Computed values

Formula & Case & Method & Remark & Result \\
\hline
In-substituted wurtzite AlN (16.7% cation-site substitution) & (0001) monodomain film, in-plane biaxial strain +3%, a single quasi-random Al₄₀In₈N₄₈ configuration & r2SCAN+rVV10 & not checked against measurements & piezoelectric constant e33 1.95 C/m²; piezoelectric constant e31 -0.43 C/m²; piezoelectric constant e15 -0.17 C/m²; piezoelectric constant e31,f of a clamped film -1.13 C/m² \\
boron- and yttrium-codoped wurtzite AlN, with 16.7% and 16.7% of cation sites occupied, respectively & zero stress, one Al₃₂B₈Y₈N₄₈ special quasirandom structure (SQS), single-domain & DFT (LDA) & not checked against measurements & piezoelectric constant e33 2.03 C/m²; piezoelectric constant e31 -0.49 C/m²; piezoelectric constant e15 -0.39 C/m²; piezoelectric constant e31,f of a clamped film -1.32 C/m² \\
magnesium- and niobium-codoped wurtzite GaN, with 25% and 12.5% of cation sites occupied, respectively & zero stress, one Ga₃₀Mg₁₂Nb₆N₄₈ special quasirandom structure (SQS), single-domain & r2SCAN+rVV10 & not checked against measurements & piezoelectric constant e33 1.28 C/m²; piezoelectric constant e31 -0.42 C/m²; piezoelectric constant e15 -0.25 C/m²; piezoelectric constant e31,f of a clamped film -0.92 C/m² \\
Y-substituted wurtzite Ga₀.₇₅Sc₀.₂₅N (4.17% cation-site substitution) & zero stress, one Ga₃₄Sc₁₂Y₂N₄₈ special quasirandom structure (SQS), single-domain & DFT (LDA) & not checked against measurements & piezoelectric constant e33 1.81 C/m²; piezoelectric constant e31 -0.57 C/m²; piezoelectric constant e15 -0.30 C/m²; piezoelectric constant e31,f of a clamped film -1.50 C/m² \\
wurtzite-type Al₀.₇₅Sc₀.₂₅N containing Si at 6.25% of cation sites and charge-balancing cation vacancies at 2.08% of cation sites & (0001) monodomain film, in-plane biaxial strain -2%, a single quasi-random Al₃₂Sc₁₂Si₃N₄₈ configuration & DFT (LDA) & not checked against measurements & piezoelectric constant e33 1.86 C/m²; piezoelectric constant e31 -0.71 C/m²; piezoelectric constant e15 -0.47 C/m²; piezoelectric constant e31,f of a clamped film -1.58 C/m² \\
polar orthorhombic (Pca21) HfO2 with Y on 6.25% of the cation sites, Ti on 3.12% of the cation sites and compensating vacancies on 1.56% of the O sites & stress-free, one quasi-random Hf29Y2TiO63 cell, single domain, axis 1 the long one and 3 along the polarization as counted from fluorite & DFT (LDA) & not checked against measurements & piezoelectric constant e33 -1.25 C/m²; piezoelectric constant e31 -1.04 C/m²; piezoelectric constant e32 -1.20 C/m²; piezoelectric constant e15 -0.07 C/m²; piezoelectric constant e24 0.75 C/m² \\
tellurium-doped HfO₂ in the polar Pca2_1 phase, Te on 12.5% of cation sites & fully relaxed, one Hf₂₈Te₄O₆₄ special quasirandom structure (SQS), single-domain, x_1 along the long axis and x_3 along P, with P referenced to fluorite & r2SCAN+rVV10 & not checked against measurements; functionals disagree widely & piezoelectric constant e33 -0.78 C/m² \\
Al-substituted wurtzite Ga₀.₇₅Sc₀.₂₅N (50% cation-site substitution) & zero stress, one Al₂₄Sc₁₂Ga₁₂N₄₈ special quasirandom structure (SQS), single-domain & r2SCAN+rVV10 & not checked against measurements & piezoelectric constant e33 2.00 C/m²; piezoelectric constant e31 -0.65 C/m²; piezoelectric constant e15 -0.27 C/m²; piezoelectric constant e31,f of a clamped film -1.62 C/m² \\
polar orthorhombic (Pca21) ZrO₂ with In on 6.25% of the cation sites and Nb on 6.25% of the cation sites & fully relaxed, one Zr₂₈In₂Nb₂O₆₄ special quasirandom structure (SQS), single-domain, x_1 along the long axis and x_3 along P, with P referenced to fluorite & DFT-r2SCAN & not checked against measurements & piezoelectric constant e33 -1.59 C/m²; piezoelectric constant e31 -2.47 C/m²; piezoelectric constant e32 -1.98 C/m²; piezoelectric constant e15 -0.36 C/m²; piezoelectric constant e24 0.75 C/m² \\
Mg-substituted wurtzite ZnO (16.7% cation-site substitution) & (0001) monodomain film, in-plane biaxial strain +3%, a single quasi-random Zn₄₀Mg₈O₄₈ configuration & r2SCAN+rVV10 & not checked against measurements & piezoelectric constant e33 2.01 C/m²; piezoelectric constant e31 -0.49 C/m²; piezoelectric constant e15 -0.38 C/m²; piezoelectric constant e31,f of a clamped film -2.03 C/m² \\
silicon-doped ZrO₂ in the polar Pca2_1 phase, Si on 6.25% of cation sites & (001) film with εxx = εyy = -3% in the film plane, one quasirandom Zr₃₀Si₂O₆₄ supercell, monodomain, index 1 for the long axis, index 3 for the polarization direction relative to fluorite & DFT-PBEsol & not checked against measurements; functionals disagree widely & piezoelectric constant e33 0.09 C/m² \\
calcium- and tantalum-codoped wurtzite GaN, with 25% and 12.5% of cation sites occupied, respectively & zero stress, one Ga₃₀Ca₁₂Ta₆N₄₈ special quasirandom structure (SQS), single-domain & DFT-HSE06 & not checked against measurements; functionals disagree widely & piezoelectric constant e33 0.02 C/m² \\
lithium- and aluminum-codoped wurtzite ZnO, with 25% and 25% of cation sites occupied, respectively & zero stress, one Zn₂₄Li₁₂Al₁₂O₄₈ special quasirandom structure (SQS), single-domain & DFT-HSE06 & not checked against measurements & piezoelectric constant e33 1.19 C/m²; piezoelectric constant e31 -0.43 C/m²; piezoelectric constant e15 -0.41 C/m²; piezoelectric constant e31,f of a clamped film -0.93 C/m² \\
Pca21-phase ZrO₂ doped with 6.25% Gd and 3.12% Si (cation-site basis) and containing 1.56% compensating O vacancies (O-site basis) & fully relaxed, one Zr₂₉Gd₂SiO₆₃ special quasirandom structure (SQS), single-domain, x_1 along the long axis and x_3 along P, with P referenced to fluorite & DFT-HSE06 & not checked against measurements; functionals disagree widely & piezoelectric constant e33 -0.53 C/m² \\
ZrO₂:Mg (Pca2₁, 9.38% cation-site substitution, 4.69% of O sites vacant for charge balance) & fully relaxed, one Zr₂₉Mg₃O₆₁ special quasirandom structure (SQS), single-domain, x_1 along the long axis and x_3 along P, with P referenced to fluorite & DFT-r2SCAN & not checked against measurements; a more distorted form of the stress-free polar phase is lower; functionals disagree widely & piezoelectric constant e33 -0.45 C/m² \\
polar o-phase ZrO₂ with Ce replacing 6.25% of the cations plane by plane, in adjacent cation planes normal to its b axis & fully relaxed (zero stress), Zr₃₀Ce₂O₆₄ supercell, single ferroelectric domain, Voigt axes 1 ∥ long lattice vector and 3 ∥ P counted from fluorite & DFT-PBEsol & not checked against measurements & piezoelectric constant e33 -1.76 C/m²; piezoelectric constant e31 -1.52 C/m²; piezoelectric constant e32 -1.82 C/m²; piezoelectric constant e15 -0.22 C/m²; piezoelectric constant e24 0.77 C/m² \\